| compound | case | method | remark | thermochemical threshold E_th(0 K) [eV] |
|---|---|---|---|---|
| ion-pair production in the gas phase (e + PtCl4 → PtCl3⁺ + Cl⁻ + e) | - | ωB97M-V//ωB97X-D3(BJ) | not checked against measurements | 8.13 |
| gas-phase ion-pair formation e⁻ + SiCl2(NHtBu) → SiCl2⁻ + NHtBu⁺ (rearranged) + e⁻ | - | r2SCAN-D4//ωB97X-D3(BJ) | not checked against measurements | 6.33 |
| the gas-phase dissociative electron attachment e⁻ + 4-ClC6H4NH2 → C6H4Cl (SMILES Clc1cc[c]cc1) + NH2⁻ | parent molecule: 4-chloroaniline | PBE0-D3(BJ)//ωB97X-D3(BJ) | not checked against measurements | 3.89 |
| gas-phase dissociative ionization e⁻ + BuPO3H2 → CH3CHCH2CH2P(O)(OH)2 + H⁺ + 2 e⁻ | parent molecule: butylphosphonic acid | CCSD(T)//ωB97X-D3(BJ) | not checked against measurements | 17.80 |
| the gas-phase dissociative electron attachment e⁻ + OsO2Cl2 → OsO2Cl⁻ + Cl | - | PBE0-D3(BJ)//ωB97X-D3(BJ) | not checked against measurements | -0.16 |
| gas-phase dissociative electron attachment e⁻ + nOctSH → CH2CH2CH2CH2CH2CH2SH⁻ (rearranged) + C2H5 | parent molecule: 1-octanethiol | B2GP-PLYP-D3(BJ)//ωB97X-D3(BJ) | not checked against measurements | 1.11 |
| the gas-phase ion-pair formation e⁻ + GaCl2(OSiH3) → GaCl2⁻ + SiH3O⁺ (rearranged) + e⁻ | - | PBE0-D3(BJ)//ωB97X-D3(BJ) | not checked against measurements | 7.50 |
| gas-phase dissociative electron attachment e⁻ + InMe(AsH3) → In(AsH3) + CH3⁻ | - | PBE0-D3(BJ)//ωB97X-D3(BJ) | not checked against measurements | 2.26 |
| e + SiH(OH)2 → OH + SiH(OH)+ + 2e (dissociative ionization, gas phase) | - | ωB97M-V//ωB97X-D3(BJ) | not checked against measurements | 12.51 |
| gas-phase dissociative electron attachment e⁻ + Zn(dmae)2 → Zn(dmae)⁻ (rearranged) + dmae | dmae: 2-dimethylaminoethoxo | B2GP-PLYP-D3(BJ)//ωB97X-D3(BJ) | not checked against measurements | 3.21 |
| gas-phase dissociative ionization e⁻ + Hf(NMe2)2(OMe) → Hf(NMe2)(OMe)⁺ + NMe2 + 2 e⁻ | - | ωB97M-V//ωB97X-D3(BJ) | not checked against measurements | 9.65 |
| gas-phase ion-pair formation e⁻ + Te(OH)(OiPr) → Te(OiPr)⁺ + OH⁻ + e⁻ | - | CCSD(T)//ωB97X-D3(BJ) | not checked against measurements | 9.18 |
| the gas-phase dissociative ionization e⁻ + GaMeBr2 → GaMeBr⁺ + Br + 2 e⁻ | - | PBE0-D3(BJ)//ωB97X-D3(BJ) | not checked against measurements | 10.63 |
| dissociative electron attachment to gas-phase SnH2(NH2)2 yielding SnH(NH2)2⁻ + H | - | ωB97M-V//ωB97X-D3(BJ) | not checked against measurements | 1.18 |
| gas-phase dissociative electron attachment e⁻ + Ni(dmamp)2 → Ni(dmamp) + dmamp⁻ | dmamp: 1-dimethylamino-2-methyl-2-propoxo | PBE0-D3(BJ)//ωB97X-D3(BJ) | not checked against measurements | 2.52 |
| gas-phase ion-pair formation e⁻ + RuCp(SiH3)(CO)2 → Ru(SiH3)(CO)2⁺ (rearranged) + Cp⁻ + e⁻ | - | r2SCAN-D4//ωB97X-D3(BJ) | not checked against measurements | 9.95 |